At the SCAN+rVV10 level, Os2Ca2Si2C (#12) shows a heat of formation of -0.55 eV per atom.
According to PBEsol, AuCdSr2 (#38) has a heat of formation of -0.50 eV per atom.
At the PET-OMAD-S (machine-learned potential) level, VTa4HfC6 (P-3m1) shows a heat of formation of -0.72 eV per atom.
At the AM05 level, Ag2IrRuLa4 (#6) (remark: doubtful: it includes the strain energy of another functional's geometry) shows a heat of formation of -0.34 eV per atom.